crystal & symmetry & case & method & result \\
\hline
cubic Mg$_3$VO$_4$ & Pm$\bar{3}$m, no. 221 & - & HSE06 hybrid DFT & theoretical largest eigenvalue gap in the neighborhood of the Fermi level 2.872 eV; theoretical E$_{LUMO}$ − E$_{HOMO}$ 2.872 eV; maximum local spin moment 2.606 μB \\
tetragonal CdHgS$_2$ & I$\bar{4}$2d, no. 122 & Ga replacing Cd ($\mathrm{Ga_{Cd}}$), site fraction 1/8 & HSE06 hybrid DFT & theoretical largest eigenvalue gap in the neighborhood of the Fermi level 1.099 eV; theoretical E$_{LUMO}$ − E$_{HOMO}$ 0.000 eV \\